Sn15RhMg7TlO40 (001) surface (P1) / DFT (r2SCAN) (remark: may be polar) / surface energy γ 1.11 J/m²
BeZnS2 (Pmn21) / hybrid DFT (HSE06) / calculated energy gap 4.37 eV
PtPd2Ta (I4/mmm) / DFT (r2SCAN) / elastic shear modulus 98 GPa / Young's modulus 259 GPa
Hf2GeTe2 (Pnma) / r²SCAN+D4 / E_form -0.60 eV atom⁻¹
Pd2FeSc (100) surface (I4/mmm) / DFT (r2SCAN) / surface energy γ 1.38 J/m²
AcNiC2 (P4/nmm), (112) surface, no spin / DFT (r2SCAN) / E_vac − EF 2.16 eV
GeB4O7 (Pmn21), N_O center / r²SCAN, against HSE06's band edges / acceptor charge transition level referenced to the VBM 1.81 eV / energy depth of the deepest N-related level 1.81 eV
CuRh7Ge8 (Pm) / DFT (r2SCAN) / calculated density 9.37 g/cm³ / energy relative to the most stable decomposition products -5 meV per atom / cohesive energy Ec 5.06 eV atom⁻¹ / density of states at the Fermi energy 0.30 per eV per atom